Computed values

With PBE, we obtain for PbTiO3 (I4/mcm) a density of 8.054 g/cc, a ⟨d$_{NN}$⟩ of 2.132 Å, a cell parameter a of 5.606 Å, a unit cell dimension c of 7.953 Å and a shortest Pb nearest-neighbor distance of 2.714 Å. In experiments on PbTiO3 (P4mm), the density is 7.9 g/cm³ (single crystal).